Calculations on SnGe<sub>3</sub>O<sub>8</sub> [Immm, orthorhombic] with r2SCANh, of the electrons alone, at long wavelengths yield a double refraction of 0.088 and a refractive index of 1.972.
Calculations on ScIn3S6 [I41/amd] (temperature: 900, bands: hse06, carriers: holes, doping: 19) with strained cells' stresses (r2SCAN+rVV10) yield a longitudinal modulus M passed to AMSET of 91 GPa.
Calculations on Sr<sub>9</sub>Sn<sub>3</sub>N<sub>2</sub> [P-3m1, trigonal] with HSE06 yield a calculated energy band gap of 0.00 eV.
Calculations on YCu<sub>2</sub>Ge<sub>2</sub> [I4/mmm, tetragonal] with r2SCAN yield a hyperbolic bandwidth of 0.00 eV, a chroma C* of 4, a CIELAB lightness of 74, a redness (a*) of 4, a b* of -1 and a minimum ħω_p over polarizations of 4.52 eV.